First-principles data

Q: What does r2SCAN meta-GGA give for layered hexagonal (held flat) GaN with Zn on 4.17% of the cation sites and O on 4.17% of the anion sites (stress-free, one quasi-random Ga46Zn2N46O2 cell) (remark: not checked against measurements)?
A: The a-axis lattice constant is 3.305 Å and the c is 4.749 Å.

Q: What does DFT-LDA give for layered hexagonal (held flat) AlN with B on 16.7% of the cation sites, with the dopants filling whole columns along c (stress-free, Al40B8N48 cell) (remark: not checked against measurements)?
A: The a-axis lattice constant is 3.174 Å and the c is 4.152 Å.

Q: What does HSE06 hybrid DFT give for hexagonal wurtzite AlN with compensating cation and N vacancies at sublattice site fractions of 4.17% and 4.17% respectively (unstrained Al46N46 supercell)?
A: The a-axis lattice constant is 3.125 Å and the c is 4.977 Å.

Q: What does r2SCAN+rVV10 give for wurtzite-type GaN with strontium substituted on 16.7% and germanium on 16.7% of the cation sites (fully relaxed, single Ga32Sr8Ge8N48 SQS) (remark: not checked against measurements)?
A: The a-axis lattice constant is 3.297 Å and the c is 5.337 Å.

Q: What does HSE06 hybrid DFT give for wurtzite AlN containing 4.17 at.% neodymium relative to total cations (fully relaxed, single Al46Nd2N48 SQS) (remark: not checked against measurements)?
A: The a-axis lattice constant is 3.138 Å and the c is 5.016 Å.

Task: estimate the DFT (PBEsol) result for the perovskite modification of CaZrO3 ((001) epitaxial film at a biaxial misfit strain of -3%, P21/m phase, pseudocubic axes chosen so that a ≤ b) (remark: not checked against measurements).
Answer: a-axis lattice constant 3.871 Å, b lattice parameter 3.871 Å, lattice constant c 4.082 Å, formula-unit volume 61.14 Å^3, mean interoctahedral B–X–B bond angle 143.4 degrees and maximum deviation from 90° of the angles between lattice vectors 2.0 degrees

Q: What does r2SCAN meta-GGA give for MgAl2 intermetallic (I41/amd, tetragonal)?
A: The cell parameter a is 4.1493 Å and the lattice constant c is 24.8787 Å.

Task: estimate the DFT (PBEsol) result for wurtzite-type AlN with zinc substituted on 16.7% and zirconium on 16.7% of the cation sites ((0001) film, -2% epitaxial strain, one Al32Zn8Zr8N48 SQS supercell) (remark: not checked against measurements).
Answer: a-axis lattice constant 3.161 Å and c 5.151 Å